First-principles data

Formula & Case & Method & Remark & Segregation energy from the ninth atomic layer to the sixth atomic layer (negative if favourable) [eV] \\
\hline
H-covered diamond(001)-2×1 & neutral Ge atom on C's site, 1.01 nm² cell & rev-vdW-DF2//r²SCAN+rVV10 & r2SCAN+rVV10 missed its lab check & -0.04 \\